DFT results

Within r2SCAN ΔSCF on r2SCAN+rVV10 geometries, a surface Y atom (bonded to 6 O; 1.0 Å below the surface's top heavy atom; one of 4 alike) of clean (111) facet of bixbyite-structured Y₂O₃ (remark: its lab check passed, but had no case like this; less sure for a transition metal in a compound) is found to have a ΔE_B(Y 3d5/2) relative to the substrate line of -0.36 eV, an initial-state term of ΔE_B(Y 3d5/2) relative to the substrate line of -0.46 eV and a ΔBE_final(Y 3d5/2) vs. substrate peak of 0.10 eV.